the aqueous cleavage of the In-O bond of In(OH)2(H2O)-OGa(OH)2(H2O) (a cluster model of an oxide of In, Ga, Zn or Sn, such as IGZO or ITO) by H3PO4 (3 additional explicit H₂O, etchant at 1 mol L⁻¹, path starting with binding of the new group at the metal center) was studied in ωB97M-V/SMD//B3LYP-D4 (remark: this method missed its lab check; the metal has fewer neighbors than in many solids, so may react far more easily than its film; the metal may hold too few waters; ωB97M-V's barriers on metals are below measured ones; forms with a further bridge, which can be much lower, were left out), where its gas-phase electronic part of the Gibbs energy barrier at 25 °C equals -5.7 kJ/mol, its continuum solvation part of the Gibbs energy barrier at 25 °C equals 66.0 kJ/mol, its zero-point part of the Gibbs energy barrier at 25 °C equals -11.5 kJ/mol, its thermal enthalpy part of the Gibbs energy barrier at 25 °C equals -0.9 kJ/mol and its entropic (-TΔS) part of the Gibbs energy barrier at 25 °C equals 0.8 kJ/mol. the aqueous cleavage of the Ge-O bond of Ge(GeH3)3-OH (a cluster model of germanium) by HF with H3O⁺ (3 further explicit waters, etchant at 1 mol/L, its parts already together, associative path) was studied in ωB97M-V/SMD//B3LYP-D4 (remark: this method missed its lab check), where its gas-phase electronic part of the Gibbs energy barrier at 25 °C equals -110.5 kJ/mol, its continuum solvation part of the Gibbs energy barrier at 25 °C equals 57.1 kJ/mol, its zero-point part of the Gibbs energy barrier at 25 °C equals 8.1 kJ/mol, its thermal enthalpy part of the Gibbs energy barrier at 25 °C equals 2.2 kJ/mol and its entropic (-TΔS) part of the Gibbs energy barrier at 25 °C equals 53.1 kJ/mol. Ge–Si bond cleavage in GeHF₂-SiH₃ (a cluster model of SiGe) by F⁻ in aqueous solution (with 3 extra explicit water molecules and 1 M etchant, via an associative route) was studied in ωB97M-V/SMD//B3LYP-D4 (remark: this method missed its lab check; B3LYP-D4 and ωB97M-V disagree, so the saddle may be misplaced; ωB97M-V's barriers for Ge and SiGe are far above those from measured etch rates), where its gas-phase electronic part of the Gibbs energy barrier at 25 °C equals 48.0 kJ/mol, its continuum solvation part of the Gibbs energy barrier at 25 °C equals 33.5 kJ/mol, its zero-point part of the Gibbs energy barrier at 25 °C equals 6.2 kJ/mol, its thermal enthalpy part of the Gibbs energy barrier at 25 °C equals -2.6 kJ/mol and its entropic (-TΔS) part of the Gibbs energy barrier at 25 °C equals 60.6 kJ/mol. the aqueous cleavage of the Zn-O bond of Zn(OH)(H2O)2-OIn(OH)2(H2O) (a cluster model of an oxide of In, Ga, Zn or Sn, such as IGZO or ITO) by acid hydrolysis with H3O⁺ (1 M etchant, +3 explicit H2O, hydrolytic cleavage) was studied in ωB97M-V/SMD//B3LYP-D4 (remark: this method missed its lab check; the metal has fewer neighbors than in many solids, so may react far more easily than its film; the metal may hold too few waters; ωB97M-V's barriers on metals are below measured ones; forms with a further bridge, which can be much lower, were left out), where its gas-phase electronic part of the Gibbs energy barrier at 25 °C equals 34.1 kJ/mol, its continuum solvation part of the Gibbs energy barrier at 25 °C equals -8.0 kJ/mol, its zero-point part of the Gibbs energy barrier at 25 °C equals 1.9 kJ/mol, its thermal enthalpy part of the Gibbs energy barrier at 25 °C equals -4.0 kJ/mol and its entropic (-TΔS) part of the Gibbs energy barrier at 25 °C equals 7.9 kJ/mol. Within ωB97M-V/SMD//B3LYP-D4, the hydrolysis of the Si–C bond of Si(OSiH₃)₂(OH)-CH₃ (a low-k organosilicate cluster model) in aqueous solution (associative route in pure H₂O, 3 explicit waters in addition to the reactants) (remark: this method missed its lab check) is found to have a gas-phase electronic part of the Gibbs energy barrier at 25 °C of 140.6 kJ/mol, a continuum solvation part of the Gibbs energy barrier at 25 °C of 6.5 kJ/mol, a zero-point part of the Gibbs energy barrier at 25 °C of 4.5 kJ/mol, a thermal enthalpy part of the Gibbs energy barrier at 25 °C of -6.4 kJ/mol and an entropic (-TΔS) part of the Gibbs energy barrier at 25 °C of 60.7 kJ/mol. the aqueous cleavage of the Si-H bond of Si(AsH2)(SiH3)(OH)-H (a cluster model of silicon with arsenic) by HF2⁻ (3 further explicit waters, etchant at 1 mol/L, associative path) was studied in ωB97M-V/SMD//B3LYP-D4 (remark: this method missed its lab check), where its gas-phase electronic part of the Gibbs energy barrier at 25 °C equals -82.8 kJ/mol, its continuum solvation part of the Gibbs energy barrier at 25 °C equals 81.9 kJ/mol, its zero-point part of the Gibbs energy barrier at 25 °C equals 2.7 kJ/mol, its thermal enthalpy part of the Gibbs energy barrier at 25 °C equals -0.6 kJ/mol and its entropic (-TΔS) part of the Gibbs energy barrier at 25 °C equals 55.9 kJ/mol. acid attack by aqueous H₃O⁺ on the silicon nitride model cluster Si(OH)₃-NH₂ with hydrolysis of its Si–N bond (with 4 extra explicit water molecules and 1 M etchant, via an associative route) was studied in ωB97M-V/SMD//B3LYP-D4 (remark: this method missed its lab check; ωB97M-V's Si-N barriers are far below those from measured etch rates), where its gas-phase electronic part of the Gibbs energy barrier at 25 °C equals 45.4 kJ/mol, its continuum solvation part of the Gibbs energy barrier at 25 °C equals -12.2 kJ/mol, its zero-point part of the Gibbs energy barrier at 25 °C equals -7.3 kJ/mol, its thermal enthalpy part of the Gibbs energy barrier at 25 °C equals -1.5 kJ/mol and its entropic (-TΔS) part of the Gibbs energy barrier at 25 °C equals 3.8 kJ/mol. Within ωB97M-V/SMD//B3LYP-D4, peracetic acid-mediated oxidation of the Si–H bond of Si(GeH₃)(SiH₃)₂-H (a molecular model of SiGe) in water (3 extra explicit waters, c(etchant) = 1 mol/L, oxidation in one step) (remark: this method missed its lab check; B3LYP-D4 and ωB97M-V disagree, so the saddle may be misplaced; probably too high, as this functional overestimates saddles with a long O-O bond) is found to have a gas-phase electronic part of the Gibbs energy barrier at 25 °C of 116.2 kJ/mol, a continuum solvation part of the Gibbs energy barrier at 25 °C of -20.6 kJ/mol, a zero-point part of the Gibbs energy barrier at 25 °C of -3.7 kJ/mol, a thermal enthalpy part of the Gibbs energy barrier at 25 °C of 2.2 kJ/mol and an entropic (-TΔS) part of the Gibbs energy barrier at 25 °C of 49.9 kJ/mol. the aqueous cleavage of the Hf-O bond of HfF3-OSi(OH)3 (a cluster model of a silicate of Hf) by OH⁻ (3 further explicit waters, etchant at 1 mol/L, hydrolysis) was studied in ωB97M-V/SMD//B3LYP-D4 (remark: this method missed its lab check; rough, as its top isn't a saddle; the metal has fewer neighbors than in many solids, so may react far more easily than its film; the metal may hold too few waters; ωB97M-V's barriers on metals are below measured ones; forms with a further bridge, which can be much lower, were left out), where its gas-phase electronic part of the Gibbs energy barrier at 25 °C equals 54.8 kJ/mol, its continuum solvation part of the Gibbs energy barrier at 25 °C equals 8.7 kJ/mol, its zero-point part of the Gibbs energy barrier at 25 °C equals -6.0 kJ/mol, its thermal enthalpy part of the Gibbs energy barrier at 25 °C equals -0.3 kJ/mol and its entropic (-TΔS) part of the Gibbs energy barrier at 25 °C equals -0.5 kJ/mol. Si nitride Si-N scission by HCl (Si(OH)₃-N(SiH₃)₂ cluster, aqueous phase) (reactants plus 3 explicit H2O, preformed etchant complex conc. 1 M, direct non-adduct route) was studied in ωB97M-V/SMD//B3LYP-D4 (remark: this method missed its lab check; ωB97M-V's Si-N barriers are far below those from measured etch rates), where its gas-phase electronic part of the Gibbs energy barrier at 25 °C equals -63.7 kJ/mol, its continuum solvation part of the Gibbs energy barrier at 25 °C equals 62.6 kJ/mol, its zero-point part of the Gibbs energy barrier at 25 °C equals 7.3 kJ/mol, its thermal enthalpy part of the Gibbs energy barrier at 25 °C equals 3.7 kJ/mol and its entropic (-TΔS) part of the Gibbs energy barrier at 25 °C equals 45.2 kJ/mol. Within ωB97M-V/SMD//B3LYP-D4, the Si–O bond-breaking reaction of the H₂F₃⁻ anion with the silylated oxide or low-κ film model cluster Si(CH₃)₃-OSi(OH)₃ in water (extra explicit H2O: 3, etchant: 1 mol/L, pathway: direct, no adduct) (remark: this method missed its lab check) is found to have a gas-phase electronic part of the Gibbs energy barrier at 25 °C of -43.1 kJ/mol, a continuum solvation part of the Gibbs energy barrier at 25 °C of 50.6 kJ/mol, a zero-point part of the Gibbs energy barrier at 25 °C of 8.5 kJ/mol, a thermal enthalpy part of the Gibbs energy barrier at 25 °C of -1.5 kJ/mol and an entropic (-TΔS) part of the Gibbs energy barrier at 25 °C of 61.2 kJ/mol. Within ωB97M-V/SMD//B3LYP-D4, aqueous-phase silicon–oxygen bond cleavage by HF with participation of H₃O⁺ in hydrogen silsesquioxane modeled as the SiH₃–OSiH₃ cluster (associative reaction path, 1 M etchant as a preformed complex, 3 added explicit waters) (remark: this method missed its lab check) is found to have a gas-phase electronic part of the Gibbs energy barrier at 25 °C of 17.0 kJ/mol, a continuum solvation part of the Gibbs energy barrier at 25 °C of -24.8 kJ/mol, a zero-point part of the Gibbs energy barrier at 25 °C of 13.8 kJ/mol, a thermal enthalpy part of the Gibbs energy barrier at 25 °C of 1.1 kJ/mol and an entropic (-TΔS) part of the Gibbs energy barrier at 25 °C of 48.1 kJ/mol. the B-O bond-breaking step in the acid hydrolysis of borosilicate glass by aqueous H₃O⁺ (cluster model B(OH)F-OSi(OH)₃) (with 3 extra explicit water molecules and 1 M etchant, via an associative route) was studied in ωB97M-V/SMD//B3LYP-D4 (remark: this method missed its lab check; probably too high, as the hydronium must stay beside the bond), where its gas-phase electronic part of the Gibbs energy barrier at 25 °C equals -42.4 kJ/mol, its continuum solvation part of the Gibbs energy barrier at 25 °C equals 24.0 kJ/mol, its zero-point part of the Gibbs energy barrier at 25 °C equals 14.2 kJ/mol, its thermal enthalpy part of the Gibbs energy barrier at 25 °C equals -7.2 kJ/mol and its entropic (-TΔS) part of the Gibbs energy barrier at 25 °C equals 69.9 kJ/mol. Within ωB97M-V/SMD//B3LYP-D4, the aqueous cleavage of the Si-O bond of Si(OSiH3)2(NH2)-OSiH3 (a cluster model of silicon oxynitride) by OH⁻ (3 further explicit waters, etchant at 1 mol/L, associative path) (remark: this method missed its lab check) is found to have a gas-phase electronic part of the Gibbs energy barrier at 25 °C of -98.0 kJ/mol, a continuum solvation part of the Gibbs energy barrier at 25 °C of 61.5 kJ/mol, a zero-point part of the Gibbs energy barrier at 25 °C of 18.0 kJ/mol, a thermal enthalpy part of the Gibbs energy barrier at 25 °C of -5.9 kJ/mol and an entropic (-TΔS) part of the Gibbs energy barrier at 25 °C of 69.2 kJ/mol. the aqueous oxidation of the Si-C bond of Si(OH)3-CH2SiH3 (a cluster model of SiC or SiCO) by H2O2 (3 extra explicit H2O, [etchant] = 1 M, multistep oxidation pathway) was studied in ωB97M-V/SMD//B3LYP-D4 (remark: this method missed its lab check), where its gas-phase electronic part of the Gibbs energy barrier at 25 °C equals 68.0 kJ/mol, its continuum solvation part of the Gibbs energy barrier at 25 °C equals 38.9 kJ/mol, its zero-point part of the Gibbs energy barrier at 25 °C equals 2.4 kJ/mol, its thermal enthalpy part of the Gibbs energy barrier at 25 °C equals -2.2 kJ/mol and its entropic (-TΔS) part of the Gibbs energy barrier at 25 °C equals 57.2 kJ/mol. Within ωB97M-V/SMD//B3LYP-D4, Ga–P bond cleavage in Ga(OH)₂(H₂O)-PH₂ (a cluster model of GaP) by OH⁻ in aqueous solution (1 M etchant, +6 explicit H2O, hydrolytic cleavage) (remark: this method missed its lab check; the metal has fewer neighbors than in many solids, so may react far more easily than its film; the metal may hold too few waters; ωB97M-V's barriers on metals are below measured ones) is found to have a gas-phase electronic part of the Gibbs energy barrier at 25 °C of 112.7 kJ/mol, a continuum solvation part of the Gibbs energy barrier at 25 °C of -13.4 kJ/mol, a zero-point part of the Gibbs energy barrier at 25 °C of -11.0 kJ/mol, a thermal enthalpy part of the Gibbs energy barrier at 25 °C of 2.2 kJ/mol and an entropic (-TΔS) part of the Gibbs energy barrier at 25 °C of -6.8 kJ/mol.